| compound | symmetry | method | volume [Å3/atom] |
|---|---|---|---|
| Cd₂TiSnO₆ | R3, #146 | MACE-MPA-0 (machine-learned potential) | 12.9 |